Calculated properties

| compound | space group | method | remark | mean distance from the Ta site to its 6 nearest neighbours [Å] |
|---|---|---|---|---|
| TaW3Se6Te2 | Pm | PBE+D3(BJ) | - | 2.605 |
| W₂Ta₂Se₇Te | Pm, no. 6 | r2SCAN+D3(BJ) | - | 2.596 |
| WTa₅Cr₂N₈ | C2/m, no. 12 | DFT (PBEsol) | - | 2.178 |
| Hf₂WTaO₈ | Cmmm, no. 65 | DFT-LDA | doubtful | 2.027 |
| CrTaTe₄ | P2/m, no. 10 | rev-vdW-DF2 | - | 2.791 |